Computed values

GGA-PBE gives WVSi4 in No. 12 (+1% biaxial strain in the (001) plane) a DOS near E_F (about ±0.2 eV) of 0.338 states/eV per atom, a ΔE vs. the undeformed cell of 3.342 meV/atom and an average of the two in-plane principal stresses (tension taken as positive) of 4.079 GPa.